DFT results

PET-MAD-S 1.6 (machine-learned potential) predicts that Pd<sub>4</sub>Ge(100) surface (space group #65) (4.0-Å-thick slab) has a surface formation energy of 1.4 J/m2.
HSE gives Cd<sub>Al</sub> (4-fold site) in La<sub>2</sub>CuZn<sub>4</sub>Al<sub>3</sub> (space group #115) (doped with 16.7% cadmium) a N(E) within ~0.4 eV of E<sub>F</sub> of 0.424 states/eV per atom.